Formula  Space group  Functional  Result
In₄Al₃GaO₁₂  P1̄  B3LYP  volume 10.2 A^3/atom
V₄InGa  C2/m  HSE12s+SOC  calculated Eg 0.00 eV